{"compound": "adsorbed Ni atom on suspended single-layer penta-PdSe2", "method": "r²SCAN+rVV10", "favored charge state with the Fermi energy at the gap centre [e]": 0.00}